With GGA-PBEsol, we obtain for diffusion of the pair of substitutional Zr and a vacancy on Si sites along the (114)[1-10] symmetric tilt grain boundary in C11b WSi2 (remark: not checked against measurements) an energy barrier to migration along [1$\bar{1}$0] of 3.68 eV, an energy barrier to migration along [22$\bar{1}$] of 5.68 eV and an excess migration barrier over bulk for the easiest direction of 1.96 eV.